Compound  Case  Functional  Remark  Result
Si-C bond oxidation of Si(OH)F2-CH2SiH3 (cluster model for SiC or SiCO) by aqueous HO2⁻  reactants plus 3 explicit H2O, etchant conc. 1 M, multistep oxidative route  LC-ωPBE-D3(BJ)/SMD//B3LYP-D4  this method missed its lab check; the change with temperature is unreliable; B3LYP-D4 and ωB97M-V disagree, so the saddle may be misplaced  log10(k_Eyring/s⁻¹) per bond at 80 °C with 1 mol/L etchant -9.0
aqueous cleavage of the Si-N bond of Si(OSi(OH)3)(OH)2-NHSiH3 (a cluster model of nitride with silica on it) by water (helped by NH3)  associative pathway, 3 additional explicit waters, etchant concentration 1 mol/L  r2SCAN-D4/SMD//B3LYP-D4  this method missed its lab check; the change with temperature is unreliable; ωB97M-V's Si-N barriers are far below those from measured etch rates  log10(k_Eyring/s⁻¹) per bond at 80 °C with 1 mol/L etchant 4.9
scission of the Sn-O linkage in Sn(OH)3-OGa(OH)2(H2O), a cluster model for an oxide containing In, Ga, Zn or Sn such as IGZO or ITO, by HCl in water  3 additional explicit water molecules, 1 M preassociated etchant, incoming ligand binds to the metal first  ωB97M-V/C-PCM//B3LYP-D4  this method missed its lab check; the change with temperature is unreliable; the metal has fewer neighbors than in many solids, so may react far more easily than its film; the metal may hold too few waters; ωB97M-V's barriers on metals are below measured ones; forms with a further bridge, which can be much lower, were left out  log10 of the per-bond transition state theory rate in s⁻¹ at 80 °C with 1 M preformed etchant complex 4.6
the aqueous oxidation of the Ge-Ge bond of GeH2(OH)-GeH3 (a cluster model of germanium) by H2O2 with F⁻  3 further explicit waters, etchant at 1 mol/L, its parts already together, one-step oxidation  PBE0-D3(BJ)/SMD//B3LYP-D4  this method missed its lab check; the change with temperature is unreliable; ωB97M-V's barriers for Ge and SiGe are far above those from measured etch rates  log10 of the per-bond transition state theory rate in s⁻¹ at 80 °C with 1 M preformed etchant complex -5.8